Calculated properties

Crystal  Space group  Case  Theory  Calculated E_gap [eV]
CdPb₄S₄Se  R3m, No. 160  uniaxial strain ε = +2.25% along [112̄0]  GGA-PBEsol  0.34